DFT results

a free-standing (101) film of 2 cation layers cut from tetragonal (P42/nmc) ZrO2 (indexed on a 3.6 × 3.6 × 5.2 Å cell, bare) was studied in one-shot HSE06 on r2SCAN+rVV10 orbitals and geometries (remark: not checked against measurements; the k-mesh can miss a band edge), where its electron affinity measured from the bulk EC to the mean of the two surface vacuum levels equals 2.54 eV.

a free-standing (001) slab of polar orthorhombic (Pca21) Hf₀.₅Zr₀.₅O₂ with 8 cation layers (Ps along c, interleaved Hf and Zr atomic layers, each surface carrying 2 H₂O and the positive one donating 1 H⁺ to the negative one, counts per 26 Å² cell) was studied in one-shot HSE06 on r2SCAN+rVV10 orbitals and geometries (remark: not checked against measurements; sensitive to the arrangement of H; the k-mesh can miss a band edge), where its electron affinity from the bulk CBM at the positive polar surface equals 1.03 eV and its electron affinity of the P− face measured from the bulk EC equals 0.31 eV.